Calculated properties

With Boltzmann equation in PET-MAD, on a structure that the potential relaxed and DFT didn't, we obtain for Al$_4$ZnAs$_4$Se (R3m) (temperature: 300) a directionally averaged lattice contribution to the thermal conductivity at room temperature (MLFF + BTE) of 23.73 W m⁻¹ K⁻¹, a phonon thermal conductivity in the direction of highest conductivity at room temperature from Boltzmann transport calculations with an ML potential of 27.59 W m⁻¹ K⁻¹, a min. principal κ$_L$ (300 K, BTE, MLIP) of 16.02 W m⁻¹ K⁻¹, a highest-to-lowest directional ratio of lattice thermal conductivity κ$_l$ at room temperature obtained by solving the BTE with a machine learning potential (MLP) of 1.72, an average lattice thermal conductivity without isotope scattering at room temperature from the Boltzmann transport equation with a machine-learned interatomic potential of 24.13 W m⁻¹ K⁻¹ and a mean relative phonon linewidth at room temperature (BTE, machine-learning potential) of 0.55 %.